DFT results

Within r²SCAN, Y₄ScP₅ (space group I4/m, #87) is found to have a unit-cell parameter a of 8.874 angstrom and a unit cell dimension c of 5.625 angstrom.
A neutral Mo-on-P antisite in CoMoP2 (space group P63/mmc) (32-atom cell, from the pure elements) was studied in r2SCAN+rVV10, where its E_form equals 3.49 eV.